[r2SCAN+rVV10] Ru(0001) deposited on β-NaFeO2-type LiGaO2(100) (remark: this method failed a lab check: a work of adhesion's change between two substrates): ideal work of separation = 1.54 J/m^2, adhesion energy W_ad (capped at twice the metal's surface energy) = 1.54 J/m^2, equilibrium wetting angle θ_eq = 122 degrees
[r2SCAN+rVV10] film of cubic Laves phase PrMg2(110) on SiO2(100) [I-42d] (remark: this method failed a lab check: work of separation): ideal work of separation = 1.63 J/m^2
[r2SCAN+rVV10] R-3m Ba3P2O8(0001) on P3121 GeO2(10-10): ideal work of separation = 0.57 J/m^2, minimum distance across the interface d_min = 1.83 Å, interface dipole = -2.71 eV
[r2SCAN+rVV10] I41md TaAs(001) on I4/mmm CaO2(001) (remark: this method failed a lab check: work of separation): ideal work of separation = 5.39 J/m^2
[r2SCAN+rVV10] film of tetragonal AlInP2(100) [zincblende (110)] on orthorhombic Sr2In2O5(100): ideal work of separation = 2.04 J/m^2, interface dipole = 3.21 eV
[r2SCAN+rVV10] film of cubic Y3Al5O12(110) on orthorhombic SrHfO3(001): ideal work of separation = 2.24 J/m^2, interface dipole = -1.01 eV
[r2SCAN+rVV10] film of cubic ScN(100) on monoclinic Ga2S3(010): ideal work of separation = 0.93 J/m^2, interface dipole = -1.32 eV
[r2SCAN+rVV10] P-43m Cu3VSe4(110) on Fm-3m CeO2(110): ideal work of separation = 0.74 J/m^2, interface dipole = 2.75 eV